Simulation summary

| crystal | space group | functional | result |
|---|---|---|---|
| SrMg4Ge3 | P4/mmm, No. 123 | PBEsol | density of electronic states g(E) within roughly 0.2 eV on either side of the Fermi level 0.205 states/eV per atom; Voigt–Reuss–Hill shear modulus 37.57 GPa; modulus of elasticity (Hill average) 90.72 GPa; elastic stiffness constant C11 102.8 GPa; elastic stiffness constant C12 22.64 GPa; elastic stiffness constant C13 28.42 GPa |
| In3BP2As2 | Amm2, No. 38 | r²SCAN | cell volume per atom 23.2 Å³/atom |